When Ru2BC (space group P-6m2) ((3+3) SL) is calculated with r2SCAN meta-GGA, the formation enthalpy is 0.1 eV atom⁻¹.

When CsSnI3 (space group R3m) is calculated with optB86b-vdW (remark: doubtful: the k-mesh, or the interpolation on it, may be too coarse), the harmonic mean of the directional hole effective masses is 0.068 m₀.